DFT results

1. amorphous indium-zinc oxide (5:1 In:Zn), In atom (bonded to 5 O at 2.10 to 2.15 Å), melt-quench model no. 1, without defects: r²SCAN (remark: such values missed their lab check, which had only other elements; a learned potential made the glass) C_Q(¹¹⁵In) 170 MHz, EFG asymmetry parameter η 0.53
2. 12.5 cat.% Al + 6.25 cat.% Si co-doped tetragonal ZrO2 (P42/nmc) with compensating O vacancies on 3.12% of O sites, stress-free, Zr26Al4Si2O62 SQS supercell, one configuration: r2SCAN+rVV10 effective coordination of Al atoms 4.7, mean bond length of aluminum atoms 1.871 angstrom, effective coordination of Zr atoms 6.4, mean bond length of zirconium atoms 2.135 angstrom, effective coordination of Si atoms 4.0, mean bond length of silicon atoms 1.656 angstrom